[DFT (PBEsol)] Sn segregated to the Σ3 (112)[1-10] coherent twin STGB in body-centred cubic W, with 1.36 solute atoms per square nanometre (remark: the same calculation in r2SCAN missed its lab check): most negative segregation energy among the sites, from the most stable site in bulk W (negative = attractive) = -0.41 eV